DFT results

Formula & System & Theory & Remark & Ru 3d5/2 core-level binding energy (CLBE, Fermi-level reference, aligned to one measured peak) [eV] & Ruthenium 3d5/2 core-electron binding energy shift (ΔCEBE) from the same level in the substrate [eV] \\
\hline
Ru(0001) with one fcc-bound H atom per top-layer Ru atom & surface Ru atom (bonded to 2 H and 9 Ru, and to Si of the adsorbate; level with the adsorbate-free surface's top heavy atom; one of 2 alike) beside intact adsorbed SiH2, surface coverage 0.99 nm⁻² & PBEsol ΔSCF on r²SCAN+rVV10 geometries & its lab check passed, but had no case like this; a bond of the surface opens & 279.77 & -0.23 \\